We ran DFT-r2SCAN on the Hf(Ga)-S(O) complex in β-Ga2O3 and found that its lowest total energy found for defects 3.53 Å apart minus that of the nearest pair in the +1 charge state is -0.65 eV, its lowest total energy found for defects 3.65 Å apart minus that of the nearest pair in the +1 charge state is -0.73 eV and its lowest total energy found for defects 4.4 Å apart minus that of the nearest pair in the +1 charge state is -0.43 eV.

We ran r2SCAN+rVV10 on orthorhombic C4H8AgNO2S [P2_12_12_1] and found that its shortest interlayer contact distance d_min is 2.12 Å.

When monoclinic mercury zinc sulfide HgZnS2 [Cm] is calculated with r2SCAN with HSE06 band edges, the p-type Fermi-level pinning energy relative to the valence band maximum is -0.01 eV and the depth of the n-type pinning level below EC is -0.22 eV.

We ran r2SCAN with HSE06 band edges on the point defect V(Sr) in hexagonal Sr3Co(CN)3 [P6_3/m] (Δμ at the growth limit of lowest defect ΔHf) (remark: further charges may be stable) and found that its defect formation energy of the -2 charge state for EF at the valence band edge is 3.94 eV.

When NaInGe2Cl8 [P-1] is calculated with r2SCAN+rVV10, the E_exfol is 16.0 meV/Å², the exfoliation energy is 62 meV/atom, the exfoliation energy without layer relaxation is 19.9 meV/Å² and the monolayer IP is 6.92 eV.

When triclinic C13H13AgN4O3S (10-1) [P-1] (terminated by 2 H, with C2H and C3H beneath) is calculated with r2SCAN+rVV10, the surface energy per unit area is 0.13 J/m2.

We ran r2SCAN+rVV10 with HSE06 band edges on C vacancy in C14H6K2O18Tb2 [P-1] (site 2i at 0.47 0.66 0.96) (remark: further charges may be stable) and found that its unpaired-spin count for q = +1 is 1 and its unpaired-spin count for q = 0 is 0.00.

We ran r2SCAN with HSE06 band edges on the point defect Cu(Be) in orthorhombic BeSeO3·H2O [P2_12_12_1] (Δμ at the growth limit of lowest defect ΔHf) and found that its energy of defect formation with the Fermi level at the gap centre is 0.88 eV.

When S vacancy in chalcopyrite AgGaS2 [I-42d] is calculated with r2SCAN with HSE06 band edges, the E(0/2+) - E_VBM is 0.64 eV, the E_CBM - E(0/2+) is 1.61 eV, the acceptor ionization energy (-/0) is 1.79 eV, the E_CBM - E(-/0) is 0.46 eV, the E(2-/-) - E_VBM is 2.24 eV and the E_CBM - E(2-/-) is 0.01 eV.

When the point defect Cl(O) in orthorhombic SrZrO3 [Pnma] (Wyckoff position 4c at (0.48, 0.25, 0.57), growth conditions giving the defect its lowest formation energy) is calculated with r2SCAN with HSE06 band edges (remark: further charges may be stable), the defect formation energy of the +1 charge state for EF at the valence band edge is -2.17 eV and the defect formation energy of the 0 charge state for EF at the valence band edge is 3.14 eV.

When orthorhombic yttrium rhodium germanide YRhGe2 (001) [Immm] (terminated by 2 Ge, with 2 Rh beneath) is calculated with DFT-r2SCAN, the vacuum work function is 4.71 eV.

When tantalum diffusing interstitially in zinc-blende GaP (doubly positive, unpaired electrons: 3) is calculated with DFT-r2SCAN (remark: If the spin changes on the way, to 1 unpaired electrons, the barrier in r2SCAN could be as low as 1.89 eV; If the spin changes on the way, to 1 unpaired electrons, the barrier in HSE06 could be as low as 2.06 eV), the 3D migration barrier is 2.10 eV.

When rhombohedral intermetallic CoNi3 (10-14) [R-3m] (CoNi3-terminated, with CoNi3 beneath) is calculated with DFT-r2SCAN, the surface energy per unit area is 2.19 J/m2.

We ran DFT-r2SCAN on the (010) surface of Sc6GeTe5 [C2/m] (ending in Te over Te and 2 Sc) and found that its vacuum work function is 3.27 eV.

When tetragonal intermetallic Hf2In (101) [I4/mmm] (terminated by a half layer of In, with Hf beneath) is calculated with DFT-r2SCAN, the vacuum work function is 3.94 eV.

We ran r2SCAN with HSE06 band edges on the point defect O(i) in hexagonal Y2O2S [P-3m1] (Δμ at the growth limit of lowest defect ΔHf) and found that its energy of defect formation with the Fermi level at the gap centre is 1.22 eV.